At the r²SCAN level, Sn3Gd (space group Pm-3m) (remark: not the ground state; doubtful) shows a spin polarization near the Fermi level of -6.18 %. According to PBEsol, Mn6ZrGe6 (space group P6/mmm) (parallel (FM) spin order) (remark: doubtful) has a spin polarization near the Fermi level of 16.40 %.